Calculated properties

We ran HISS + one-dimensional multiphonon theory with HSE06 coupling on N replacing O in quartz-type germanium(IV) oxide (total magnetization (μB): 1 for q = 0, 0 for q = -1) (remark: other routes probably dominate; such values missed their lab check badly, and real capture can be far faster) and found that its direct nonradiative multiphonon electron capture cross section at T = 300 K, initial charge state 0 is 5.4e-21 cm². When Si on Hf's site next to a vacancy of O in monoclinic HfO2 (space group P21/c) (on the O site with 3 Hf neighbours at a mean 2.08 Å, net spin 1 μB at charge +1 and 0 μB at charge 0, in a metastable form at charge 0) is calculated with DD-r2SCAN + one-dimensional multiphonon theory with HSE06 coupling (remark: one charge is never the lowest (negative U); near or past the s-wave limit, so it only shows fast capture; such values missed their lab check badly, and real capture can be far faster), the direct nonradiative multiphonon electron capture cross section at T = 300 K, initial charge state +1 is 2.7e-13 cm².